Computed values

formula & case & theory & remark & switching barrier [meV per 4-atom cell] \\
\hline
single layer of SnS-type SnS & under +4% biaxial strain, homogeneous polarization switching with fixed lattice constants & DFT-PBEsol & not checked against measurements & 15.37 \\
an SnS-type monolayer of SnTe & at -2% strain along the zigzag axis with the other axis held, uniform polarization reversal at fixed lattice & DFT-r2SCAN & not checked against measurements & 31.10 \\
an SnS-type monolayer of GeS & at +2% biaxial strain, uniform polarization reversal at fixed lattice & DFT-r2SCAN & not checked against measurements & 717.36 \\
an SnS-type monolayer of GeSe & at +4% strain along the armchair axis with the other axis held, uniform polarization reversal at fixed lattice & r2SCAN+rVV10 & not checked against measurements & 523.87 \\
an SnS-type monolayer of SnSe & at +4% strain along the armchair axis with the other axis held, uniform polarization reversal at fixed lattice & DFT-PBEsol & not checked against measurements & 15.62 \\